Calculated properties

When aluminum-site iridium in alpha-Al2O3 (ground-state structure at each charge state q) is calculated with DD-r2SCAN (remark: not checked against measurements), the trap level Et − Ev (+1/0) is 3.32 eV, the pressure coefficient of ε(+1/0) − EV is 1 meV/GPa and the pressure coefficient of the (+1/0) transition level relative to the conduction band, as depth below the CBM is 49 meV/GPa.

When polar orthorhombic (Pca21) ZrO2 ((011) film at -3% biaxial strain) is calculated with r2SCAN (remark: not checked against measurements), the cell parameter a is 5.127 Å, the b-axis length is 5.085 Å and the c-axis length is 5.086 Å.

When polar o-ZrO2 with 6.25% of the cations replaced by In and 1.56% of the O sites left vacant as compensation ((001) film, +2% biaxial strain, Zr30In2O63 SQS cell, single domain, axis 1 = long axis, axis 3 ∥ P (fluorite reference)) is calculated with LDA (remark: not checked against measurements), the effective piezoelectric coefficient d33,f of a clamped film along the film normal is -5.90 pm/V.

We ran DD-PBE0 on HSE06 geometries on Al on Ti's site in rutile TiO2 (P42/mnm) (charge 0, spin 1/2, about C1 symmetry, nucleus: Al with 6 O at 1.87 to 1.95 Å, part of the defect, 1.95 Å from the atom with the most spin) and found that its ²⁷Al quadrupolar coupling constant is -2.65 MHz and its net spin within the atom's Voronoi cell is -0.006 electrons.

When the surface reaction AlH2Cl_ads → AlH2_ads + Cl_ads on single-crystal W(110) is calculated with RPBE//rev-vdW-DF2 (remark: the barrier may be far too high, as the path may not begin at the reactant's lowest pose), the activation energy from the adsorbed reactant is 1.02 eV and the ETS relative to the gas-phase reactant is -1.87 eV.

We ran rev-vdW-DF2 on SiN* dissociation to N* and Si* on NiSi(111) with mixed Ni/Si termination (remark: not checked against measurements) and found that its energy of reaction with all species adsorbed separately is -0.31 eV.

When fluorine at an interstitial site in ferroelectric LiTaO3 (R3c, rhombohedral) is calculated with HSE06 (remark: this charge state isn't settled), the d_min(F–Li), q = +5 is 1.98 Å.

When the reaction Hf-O + H2O → Hf-OH + H-O of one molecule with one Hf-O bond in amorphous Hf2Si2O5N2 (at one 2.11 Å bond picked as typical, with the attacked Hf bonded to 4 O and 2 N, and the leaving O to 1 Si and 2 Hf at angles of 97° and 100° to the bond) is calculated with PBE0-D3(BJ) on r2SCAN+rVV10 geometries (remark: a learned potential made the glass), the theoretical Eg (Γ point, unreacted cell without the molecule) is 4.96 eV and the theoretical Eg (supercell, Γ, pre-reaction complex) is 5.16 eV.

We ran harmonic transition-state theory on rev-vdW-DF2 on the reaction AlH3Cl* → AlH3* + Cl* on Al/Co-terminated CoAl(110) (remark: this method missed its lab check on barriers) and found that its log10 of the forward rate coefficient in s⁻¹ at 200 °C is 11.6, its log10 of the forward rate coefficient in s⁻¹ at 300 °C is 11.8, its log10 of the forward rate coefficient in s⁻¹ at 400 °C is 12.0 and its log10 kb (s⁻¹ per site, unit coverages) at 300 °C is 10.0.

We ran r2SCAN-D4//ωB97X-D3(BJ) on the gas-phase dissociative ionization e⁻ + IrCp(PMe3) → IrCp + PMe3⁺ + 2 e⁻ (remark: not checked against measurements) and found that its Eth (thermochemical, 0 K) is 10.57 eV.

We ran ωB97X-D3(BJ) on the transition state of the gas-phase oxidative addition Pt(CH3)2(cod) + CH4 → PtH(CH3)3(cod) (singlet path; cod: 1,5-cyclooctadiene) and found that its imaginary frequency magnitude is 938 cm-1 and its net Hirshfeld charge on the first reactant moiety is 0.05 e.

When H3O⁺-assisted cleavage of the Si–O bond by H3PO4 in water for the SiF3-OSi(OH)3 cluster model of SiO2 (3 additional explicit water molecules, 1 M preassociated etchant, associative pathway) is calculated with ωB97M-V/SMD//B3LYP-D4 (remark: this method missed its lab check), the ΔE‡_elec(gas) contribution to ΔG‡ (25 °C) is 0.9 kJ/mol, the contribution of implicit solvation to the free energy of activation at 25 °C is -24.0 kJ/mol, the zero-point energy contribution to the Gibbs free energy of activation at 25 °C is 10.2 kJ/mol, the thermal enthalpy term ΔH‡_therm of the Gibbs energy of activation at 25 °C is -4.4 kJ/mol and the entropic contribution (−TΔS‡) to the Gibbs free energy of activation at 25 °C is 67.8 kJ/mol.